crystal; space group; system; functional; remark; result; observed
MgCd2PAs; #156; (11-20) slab, 8.4 Å film; DFT-PBEsol; -; surface energy 0.68 J/m^2; -
Co3Ag; I4/mmm; -; EAM (force field); -; "C44 72.37 GPa; Voigt-Reuss-Hill Poisson ratio ν_VRH 0.367"; -
ordered YTa0.5Nb0.5O4; #5; -; DFT (r2SCAN); -; "cell length a 7.024 Å; lattice parameter b 10.97 Å; unit cell dimension c 5.072 Å"; -
ordered Hf0.5Ti0.5O2; #11; neutral titanium vacancy, 24-atom cell, from the pure elements; PBE+rVV10L; doubtful: it includes the strain energy of another functional's geometry; ΔE_f 12.45 eV; -
PbMg3Se2Te2; #160; gallium incorporated on the magnesium sublattice (site 1 of 3), 1 in 12; DFT-PBE; -; "cell length a 4.167 Å; unit cell dimension c 41.36 Å; ⟨d⟩ from the doped site to its 6 NNs 2.909 Å; ΔV_atom/V_atom 0.134 %"; -
2H-silicon carbide; -; (10-10) slab, 5.4 Å film, hydrogen-capped; HSEsol; -; calculated lowest direct band-gap energy E_dir 4.490 eV; bulk SiC (cubic, F-43m): smallest direct gap = 6.0 eV (300 K)
Bi3SbTe6; -; sheet; DFT (r2SCAN); -; "calculated width of the largest electronic gap close to E_F 1.086 eV; calculated occupied-unoccupied gap 1.086 eV"; -
Tl2O (thallium(I) oxide); #166; -; r2SCAN+D4; -; heat of formation -0.71 eV/atom; formation enthalpy = -42.8 kcal/mol
CaPbS2; #166; (11-20) slab, 6.1 Å film; HSE06@PBE; -; electron affinity (EA) 3.27 eV; -
SnHfGe2; #160; -; DFT-PBE; doubtful; electronic density of states near the Fermi level (within about 0.2 eV) 0.144 states/eV per atom; -
ordered TaAs0.5P0.5; #44; (0 1 0) slab, 8.6 Å film; DFT-PBEsol; doubtful: it includes the strain energy of another functional's geometry; surface energy 2.88 J/m^2; -
ordered In0.5Al0.5P; -; (11-20) slab, about 8 Å thick ({110} on the underlying cubic axes); DFT-PBE; -; electron affinity (EA) 4.02 eV; -
ordered MoS0.5Se1.5; #156; neutral selenium-on-molybdenum antisite (next to 6 Se), 24-atom cell; r2SCAN+D3(BJ); -; "mean outward relaxation of the nearest neighbours around the defect 0.093 Å; maximum atomic displacement in the host lattice 0.220 Å"; -
Pt2Al3; #164; (10-10) slab, 7.3 Å film; DFT-PBE; doubtful; electronic density of states near the Fermi level (within about 0.2 eV) 0.269 states/eV per atom; -
ordered HfS0.5SeTe0.5; #156; arsenic incorporated on the sulfur sublattice, 1 in 4; r2SCAN+D3(BJ); -; electronic density of states near the Fermi level (within about 0.4 eV) 0.186 states/eV per atom; -
InSbSeTe2; R3m; sheet, 2 layers; PBE+D3(BJ); doubtful: the gap is so narrow that the bands may be crossed or inverted; calculated bandgap energy 0.13 eV; -
ordered Ba0.75Sr0.25MoO4; #1; -; HSE06@PBE; -; "calculated width of the largest electronic gap close to E_F 5.835 eV; calculated occupied-unoccupied gap 5.835 eV"; -
Cu2HgBr4; #121; bismuth incorporated on the mercury sublattice, 1 in 5; MACE-MPA-0 (machine-learned potential); -; ΔE_sub 0.22 eV; -
niningerite (magnesium sulfide); -; (1 1 0) slab, 20.1 Å film; DFT (r2SCAN); -; electron affinity (EA) 2.91 eV; -
HfTiCSi; #6; -; r2SCAN+SOC; -; electronic density of states near the Fermi level (within about 0.4 eV) 0.380 states/eV per atom; -
InAl2N3; #8; oxygen incorporated on the nitrogen sublattice (site 2 of 6), 1 in 18; DFT-PBEsol; -; ΔE_sub -1.70 eV; -
NiCu; #12; (1 1 0) slab, 9.5 Å film; DFT-PBEsol; -; "avg. NN distance r_NN 2.398 Å; z_max − z_min of the slab's atomic positions 8.554 Å; shortest interatomic distance 2.333 Å"; -
In4GaAs2Sb3; Cm; neutral Ga-on-Sb antisite (site 3 of 3), 30-atom cell, from the pure elements; DFT (r2SCAN); doubtful; ΔE_f 1.40 eV; -
CsCl-type ruthenium monosilicide; #221; (1 1 0) slab, 8.2 Å film; DFT (LDA); doubtful: it includes the strain energy of another functional's geometry; surface energy 2.06 J/m^2; -
In3AlGa2N6; C2/m; -; DFT-PBE; -; heat of formation 0.07 eV/atom; -
MgZn7O8; Amm2; neutral Zn vacancy (site 2 of 4), 32-atom cell; DFT (r2SCAN); -; "mean outward relaxation of the nearest neighbours around the defect 0.190 Å; maximum atomic displacement in the host lattice 0.227 Å"; -
TaGaP; #189; -; DFT (r2SCAN); doubtful: it includes the strain energy of another functional's geometry; heat of formation -0.18 eV/atom; -
IrRu; #12; -; PET-OMAD-S (machine-learned potential); -; heat of formation -0.02 eV/atom; -
CoFe; -; (010) slab, about 8 Å thick ({110} on the underlying cubic axes); DFT-PBEsol; doubtful; electronic density of states near the Fermi level (within about 0.2 eV) 0.896 states/eV per atom; -
ZnSnO3 (zinc metastannate); #12; (1 0 0) slab, 12.6 Å film; DFT-PBE; -; electron affinity (EA) 5.58 eV; -
ordered Cs0.5Rb0.5BC7; #8; neutral boron vacancy, 36-atom cell; HSE06@PBE; -; "calculated width of the largest electronic gap close to E_F 1.611 eV; calculated occupied-unoccupied gap 1.611 eV; total magnetization of the cell 1 μ_B; maximum spin magnetic moment on a single atom 0.289 μ_B"; -
ordered InP0.25As0.5Sb0.25; #25; -; MACE-MPA-0 (machine-learned potential); -; heat of formation -0.20 eV/atom; -